First-principles data

Within r2SCAN, Au5As (Amm2) is found to have a resistivity × MFP, worst axis of 17.9 ×10⁻¹⁶ Ω m².
Within r2SCAN+rVV10, the cesium rubidium potassium hydride Cs2Rb3KH6 (C2/m) is found to have an occupation n_5p per Cs atom of 6.0, a Cs 5p-band center vs. VBM (occupied states) of -8.27 eV, an occupation n_4p per Rb atom of 6.0, a Rb 4p-band center vs. VBM (occupied states) of -10.64 eV, an occupation n_3p per K atom of 6.0 and a K 3p-band center vs. VBM (occupied states) of -13.41 eV.